Simulation summary

We ran RPBE ΔSCF on r²SCAN+rVV10 geometries on a surface Pt atom (bonded to H and 9 Pt, and to Si of the adsorbate; 0.2 Å above the adsorbate-free surface's top heavy atom) beside reacted SiHMe3 (split into C3H9Si (on Pt) and H (on Pt)) on bare Pt(111) slab (areal coverage of 0.94 per square nanometer) (remark: its lab check passed, but had no case like this; other products may be lower) and found that its Pt 4f7/2 binding energy (referenced to the Fermi level, calibrated to one measured line) is 71.48 eV and its ΔBE(Pt 4f7/2) vs. the substrate peak is 0.42 eV.